First-principles data

formula & symmetry & method & mh* (harmonic average over directions) [m_e] \\
\hline
PbSi4C5 & R3m & RPBE & 0.614 \\